Compound  Method  Remark  Thermodynamic threshold (T = 0 K) [eV]
formation of the Ir(CO)⁺/SiH₃⁻ ion pair in electron collisions with free Ir(SiH₃)(CO) molecules  ωB97M-V//ωB97X-D3(BJ)  not checked against measurements; unsure, as CCSD(T) disagrees; includes a large, rough spin-orbit shift  9.68
gas-phase dissociative ionization e⁻ + AlMe2(OAc) → AlMe(OAc)⁺ + CH3 + 2 e⁻  r2SCAN-D4//ωB97X-D3(BJ)  not checked against measurements  9.50
dissociative attachment of a free electron to BFI (gas phase, products BI⁻ and F)  ωB97M-V//ωB97X-D3(BJ)  not checked against measurements  5.06
the gas-phase dissociative ionization e⁻ + SiMe2(CF3) → SiMe2⁺ + CF3 + 2 e⁻  ωB97M-V//ωB97X-D3(BJ)  not checked against measurements  10.38